Calculated properties

Compound	Space group	Functional	Result
Cs3AcAs2O6	P-3m1	r²SCAN	ab-plane hole mass 1.9 mₑ; mh* (∥ c) 1.3 mₑ
Bi3InS6	P2_1/m	r2SCAN+rVV10	b-axis hole effective mass 0.38 mₑ; mh* (∥ c) 0.44 mₑ; mh* normal to the bc plane 2.8 mₑ
FrHoCdSe3	Cmcm	r2SCAN+rVV10	hole effective mass along [100] 0.36 mₑ; mh* (∥ c) 1.3 mₑ; b-axis hole effective mass 4.7 mₑ
RbCuInF6	Imma	r²SCAN	mh* (∥ c) 12 mₑ; b-axis hole effective mass 15 mₑ; hole effective mass along [100] 49 mₑ
Fr3RbTe2O8	P-3m1	r²SCAN	ab-plane hole mass 15 mₑ; mh* (∥ c) 5.1 mₑ
Cs2SrAs2O6	R-3m	r²SCAN	ab-plane hole mass 2.3 mₑ; mh* (∥ c) 0.82 mₑ
Na4Tl3CoO8	R-3m	r²SCAN	ab-plane hole mass 5.9 mₑ
RaSn3S4	Pm	r2SCAN+rVV10	mh at 6° to [100] 0.37 mₑ; b-axis hole effective mass 0.39 mₑ; hole eff. mass (6° from ab-plane normal) 3.6 mₑ
Zn2Sn2AsP3	C2	r²SCAN	mh at 19° to [100] 0.27 mₑ; b-axis hole effective mass 0.42 mₑ; hole eff. mass (19° from ab-plane normal) 0.78 mₑ
Sr5Sb2O2	Ima2	r2SCAN+rVV10	mh* (∥ c) 0.38 mₑ; b-axis hole effective mass 0.39 mₑ; hole effective mass along [100] 2.8 mₑ
Cs2RbPtO2	Pnnm	r2SCAN+rVV10	hole effective mass along [100] 5.1 mₑ; mh* (∥ c) 6.9 mₑ; b-axis hole effective mass 15 mₑ
SrPrCuSe2S	Cmcm	r²SCAN	hole effective mass along [100] 0.83 mₑ; mh* (∥ c) 1.2 mₑ; b-axis hole effective mass 1.4 mₑ